{"compound": "Ba2SrY4O9", "space_group": "R3", "method": "DFT (r2SCAN)", "formation energy [eV atom⁻¹]": -3.47}